Computed values

Calculations on the Cᵢ-Au_Si associate in diamond cubic Si (space group Fd3̄m) (charge 0, spin 3/2, about Cs symmetry, nucleus: Au with 5 Si at 2.48 to 2.64 Å, part of the defect, 3.57 Å from the atom with the most spin) with PBEsol on HSE06 geometries (remark: transition-metal guests' couplings missed their lab check; a state with opposed spins is lower; the ground state is unsure; not a gapped ground state in this method; the orbital term is left out, and may be large) yield an isotropic part of the ¹⁹⁷Au hyperfine tensor of -1.82 MHz and a gold-197 anisotropic hf parameter b (A∥ = a + 2b) of -4.52 MHz.
With DFT-HSE06, we obtain for Au_Hf in monoclinic HfO₂ (charge 0, spin 1/2, about C1 symmetry, nucleus: Au with 4 O at 1.94 to 2.01 Å, part of the defect, 3.01 Å from the atom with the most spin) (remark: transition-metal guests' couplings missed their lab check; this charge is never the stable one) an isotropic part of the ¹⁹⁷Au hyperfine tensor of 1.01 MHz and a gold-197 anisotropic hf parameter b (A∥ = a + 2b) of 0.48 MHz.
With DFT-HSE06, we obtain for Auᵢ in alpha-quartz SiO₂ (space group P3₂21) (charge 0, spin 1/2, about C1 symmetry, nucleus: Au with 4 O at 2.33 to 2.65 Å and 1 Si at 2.42 Å, part of the defect and with the most spin) (remark: transition-metal guests' couplings missed their lab check; this charge is never the stable one) an isotropic part of the ¹⁹⁷Au hyperfine tensor of 2313 MHz and a gold-197 anisotropic hf parameter b (A∥ = a + 2b) of 2.00 MHz.